bare TiN(100), ordered monolayer of the sulfonic acid C18H38O3S (R-SO3H → RSO3* + ½ H2, R = octadecyl), 4.48 molecules per nm², 2 per cell | r²SCAN+rVV10 on rev-vdW-DF2 geometries (remark: this kind of calculation missed its lab check; such changes were mostly too negative) | change in work function on coating 0.89 eV
amorphous InGaZnO$_{4}$ slab bearing 6.9 OH per square nanometer of surface, band of the Hf-O stretch of OH bonded to Ga and Hf (one mode per cell) at the reacting site after the step O-H* + HfCl4 → O-HfCl3* + HCl, 1.2 nm² cell | r²SCAN+rVV10 (remark: not checked against measurements; one small patch, and a learned potential made the glass; the product may have lower forms) | infrared intensity (per cell, field normal to the surface) 12 km/mol
pristine (110) face of RuO$_{2}$, ordered monolayer of the amine C18H39N (R-NH2 → RNH2*, R = octadecyl), 5.1 molecules per nm², 2 per cell | rev-vdW-DF2 (remark: r2SCAN+rVV10's magnetism here may be an artefact; without spin, though the layer may be magnetic) | number of gauche bonds in the tails 0 per cell | mean number of bonds to the surface 1 per molecule | mean bond length from the molecule's N to the surface's Ru 2.27 Å
ordered Ga$_{0.75}$Al$_{0.25}$P [P$\bar{4}$3m, #215], In on the Ga site (In$_\text{Ga}$), an ordered alloy | HSE | distance from the In atom to its nearest neighbour, P (charge 0) 2.49 Å | displacement of the In atom from the lattice site (charge 0) 0.00 Å